| Crystal | Symmetry | Case | Method | Result |
|---|---|---|---|---|
| In₂Bi₂Se₅ | P3̄m1 | -4.5% biaxial strain in the (0001) plane, other dimensions held | SevenNet-0+D3(BJ) (machine-learned potential) | E_strained − E_unstrained 39.99 meV/atom; direction-averaged in-plane stress σ_ip (positive for tension) -5.762 GPa |
| defect zinc-blende Si₃P₄ | - | +1.5% biaxial strain in the (110) plane, other dimensions held | vdW-DF | E_strained − E_unstrained 4.425 meV/atom; direction-averaged in-plane stress σ_ip (positive for tension) 2.335 GPa |
| Cd₄Zn₃S₅Te₂ | R3m | +1% biaxial strain in the (0001) plane, other dimensions held | DFT (PBEsol) | E_strained − E_unstrained 1.829 meV/atom; direction-averaged in-plane stress σ_ip (positive for tension) 1.164 GPa |
| LiNbO3-type ZnSnO3 | R3c | +1.5% uniaxial strain along [1-100] | DFT (PBEsol) | E_strained − E_unstrained 1.713 meV/atom; uniaxial stress (+ tensile, − compressive) 3.241 GPa |
| Ba2LaNbO6 | R-3 | +1.6% biaxial strain in the (0001) plane | DFT (PBEsol) | E_strained − E_unstrained 5.671 meV/atom; direction-averaged in-plane stress σ_ip (positive for tension) 3.576 GPa |
| Cd4SSeTe2 | P-42m | +6.75% shear strain between [001] and [100] | DFT (LDA) | E_strained − E_unstrained 8.791 meV/atom; stress in shear 1.421 GPa |
| Hf₂GeN₄ | I4̄2d | -1.2% uniaxial strain along [001] | DFT (LDA) | E_strained − E_unstrained 1.573 meV/atom; uniaxial stress (+ tensile, − compressive) -3.314 GPa |
| Ba2CN2Br2 | C2/m | -1.5% biaxial strain in the (001) plane | DFT (r2SCAN) | E_strained − E_unstrained 1.686 meV/atom; direction-averaged in-plane stress σ_ip (positive for tension) -0.678 GPa |
| Al₃AsSb₂ | P3m1 | -1.6% biaxial strain in the (0001) plane | DFT (LDA) | E_strained − E_unstrained 5.671 meV/atom; direction-averaged in-plane stress σ_ip (positive for tension) -2.197 GPa |
| RbScO₂ | P6₃/mmc | -2% uniaxial strain along [1-100] | MS0 | E_strained − E_unstrained 4.164 meV/atom; uniaxial stress (+ tensile, − compressive) -4.085 GPa |
| zinc-blende SiGe | - | +0.5% uniaxial strain along [110] | DFT (PBEsol) | E_strained − E_unstrained 0.229 meV/atom; uniaxial stress (+ tensile, − compressive) 0.700 GPa |
| HfPt₂Se₅Te | P3m1 | -2.4% biaxial strain in the (0001) plane | r²SCAN+D3(BJ) | E_strained − E_unstrained 13.08 meV/atom; direction-averaged in-plane stress σ_ip (positive for tension) -3.752 GPa |
| MgZn₂O₃ | I4̄m2 | +2% biaxial strain in the (001) plane, other dimensions held | DFT (LDA) | E_strained − E_unstrained 8.916 meV/atom; direction-averaged in-plane stress σ_ip (positive for tension) 6.013 GPa |
| HgGa₂S₂Se₂ | C2 | +1.5% shear strain between [100] and [010] | PET-OMat-S (machine-learned potential) | E_strained − E_unstrained 0.514 meV/atom; stress in shear 0.421 GPa |
| AgAlTe₂ | Pmn2₁ | +1.6% biaxial strain in the (100) plane, other dimensions held | SCAN+rVV10 | E_strained − E_unstrained 4.471 meV/atom; direction-averaged in-plane stress σ_ip (positive for tension) 1.429 GPa |
| Sr₂SnO₂SeS | Cm | -0.5% biaxial strain in the (100) plane | DFT (r2SCAN) | E_strained − E_unstrained 0.394 meV/atom; direction-averaged in-plane stress σ_ip (positive for tension) -0.612 GPa |
| GaAl2P2As | I-4m2 | +4.5% biaxial strain in the (001) plane, other dimensions held | PBEsol+D3(BJ) | E_strained − E_unstrained 45.81 meV/atom; direction-averaged in-plane stress σ_ip (positive for tension) 7.184 GPa |
| SnSi7 | R3m | -1% biaxial strain in the (0001) plane | DFT (r2SCAN) | E_strained − E_unstrained 2.818 meV/atom; direction-averaged in-plane stress σ_ip (positive for tension) -2.041 GPa |
| VPt3 | Pm-3m | +3% uniaxial strain along [001], other dimensions held | CHGNet 0.3.0 (machine-learned potential) | E_strained − E_unstrained 8.878 meV/atom; uniaxial stress (+ tensile, − compressive) 7.149 GPa |
| SrLi₂SiTe₄ | I4̄2m | +1.6% biaxial strain in the (001) plane | DFT (r2SCAN) | E_strained − E_unstrained 2.226 meV/atom; direction-averaged in-plane stress σ_ip (positive for tension) 0.729 GPa |
| AlSiS | R3̄m | +1.5% biaxial strain in the (0001) plane | r²SCAN+D3(BJ) | E_strained − E_unstrained 4.754 meV/atom; direction-averaged in-plane stress σ_ip (positive for tension) 2.365 GPa |
| Sn₆Si₃Ge | R3m | +0.5% uniaxial strain along [11-20] | hybrid DFT (HSE06) | E_strained − E_unstrained 0.266 meV/atom; uniaxial stress (+ tensile, − compressive) 0.594 GPa |
| La₂NbAsO₈ | I4̄m2 | +2% biaxial strain in the (100) plane, other dimensions held | DFT (r2SCAN) | E_strained − E_unstrained 11.52 meV/atom; direction-averaged in-plane stress σ_ip (positive for tension) 5.541 GPa |
| In₂Ga₆Se₇S | P3m1 | -0.5% biaxial strain in the (0001) plane | r²SCAN+D3(BJ) | E_strained − E_unstrained 0.459 meV/atom; direction-averaged in-plane stress σ_ip (positive for tension) -0.582 GPa |
| NaRa₂O₆Br | Fm3̄m | -1% biaxial strain in the (001) plane | DFT (r2SCAN) | E_strained − E_unstrained 1.398 meV/atom; direction-averaged in-plane stress σ_ip (positive for tension) -1.552 GPa |
| Sc₂TeSe₃ | P1 | -3% biaxial strain in the (010) plane | PET-OMat-S (machine-learned potential) | E_strained − E_unstrained 9.415 meV/atom; direction-averaged in-plane stress σ_ip (positive for tension) -1.972 GPa |
| K₃AlP₂ | Ibam | +2.4% biaxial strain in the (001) plane | r²SCAN+D4 | E_strained − E_unstrained 4.692 meV/atom; direction-averaged in-plane stress σ_ip (positive for tension) 1.052 GPa |
| Sr₂Ca₄TeSe₅ | C2 | +3.38% shear strain between [100] and [010] | r²SCAN+D3(BJ) | E_strained − E_unstrained 3.256 meV/atom; stress in shear 1.094 GPa |
| LiAg2SbS4 | I-4 | -0.5% uniaxial strain along [110] | SOGGA11 | E_strained − E_unstrained 0.148 meV/atom; uniaxial stress (+ tensile, − compressive) -0.199 GPa |
| Cd2Zn4SeS5 | P1 | +3% uniaxial strain along [001], other dimensions held | PBEsol+D3 | E_strained − E_unstrained 7.307 meV/atom; uniaxial stress (+ tensile, − compressive) 3.670 GPa |
| Ca₂Os₂Ge₂C | C2/m | +1.2% shear strain between [010] and [001] | PET-OMAD-S (machine-learned potential) | E_strained − E_unstrained 0.457 meV/atom; stress in shear 0.656 GPa |
| Zr₂TiPt₃GeSi₂ | Imm2 | +0.75% shear strain between [010] and [001] | DFT (r2SCAN) | E_strained − E_unstrained 0.269 meV/atom; stress in shear 0.623 GPa |